Simulation summary

Q: What does r2SCAN, harmonic give for Sc2TiN3 (space group P-3m1) (element: Ti)?
A: The one-dimensional root-mean-square displacement of titanium at 298 K from r2SCAN is 0.059 Å.